{"compound": "tetragonal PbPt2S2Te", "space_group": "P-4m2", "system": "biaxial ε∥ = -0.8%, (100) plane", "method": "PET-OMAD-S (machine-learned potential)", "strain energy per atom [meV atom⁻¹]": 1.018, "⟨σ∥⟩ (tension positive) [GPa]": -0.886}
{"compound": "tetragonal MoW7", "space_group": "P-4m2", "system": "under uniaxial strain of +2% in the [110] direction", "method": "DFT (r2SCAN)", "strain energy per atom [meV atom⁻¹]": 6.165, "uniaxial stress σ (positive in tension) [GPa]": 5.916}
{"compound": "orthorhombic O3PbZr", "space_group": "Amm2", "system": "(010) in-plane biaxial strain of +1%, no out-of-plane cell relaxation", "method": "DFT-PBEsol", "strain energy per atom [meV atom⁻¹]": 2.215, "⟨σ∥⟩ (tension positive) [GPa]": 2.805}
{"compound": "rhombohedral InN5Sc4", "space_group": "R-3m", "system": "biaxial ε∥ = +0.8%, (0001) plane", "method": "MACE-MPA-0 (machine-learned potential)", "strain energy per atom [meV atom⁻¹]": 2.079, "⟨σ∥⟩ (tension positive) [GPa]": 3.505}
{"compound": "Li5HfP3", "space_group": "C2/c", "system": "-1.6% biaxial strain in the (001) plane", "method": "CHGNet 0.3.0+D3(BJ) (machine-learned potential)", "strain energy per atom [meV atom⁻¹]": 1.813, "⟨σ∥⟩ (tension positive) [GPa]": -1.079}
{"compound": "β-Y2Si2O7", "space_group": "C2/m", "system": "+1% uniaxial strain along [001]", "method": "DFT (r2SCAN)", "strain energy per atom [meV atom⁻¹]": 0.421, "uniaxial stress σ (positive in tension) [GPa]": 1.234}
{"compound": "polar orthorhombic O2Zr", "system": "under uniaxial strain of -2.4% in the [100] direction", "method": "DFT (r2SCAN)", "strain energy per atom [meV atom⁻¹]": 6.711, "uniaxial stress σ (positive in tension) [GPa]": -7.715}
{"compound": "rhombohedral CdPbSeTe", "space_group": "R3m", "system": "under uniaxial strain of +1.6% in the [0001] direction", "method": "DFT-PBEsol", "strain energy per atom [meV atom⁻¹]": 0.985, "uniaxial stress σ (positive in tension) [GPa]": 0.725}